Computed values

compound & case & theory & remark & core-level O 1s binding-energy shift (relative to its element's mean in the defect-free film) [eV] \\
\hline
InGaZnO$_{4}$ (amorphous) & O atom (neighbours Ga at 1.81 Å (which has 4 O), Zn at 1.96 Å (4 O), Zn at 1.96 Å (4 O); 2.81 Å from the defect) at an O vacancy (charge 0; the missing O was bonded to 1 In, 1 Ga and 2 Zn; nearest metals In at 1.7 Å, Ga at 1.7 Å, Zn at 2.4 Å, Zn at 2.8 Å and In at 3.6 Å) & LAK ΔSCF on r2SCAN geometries & not checked against measurements; a learned potential made the glass & -0.42 \\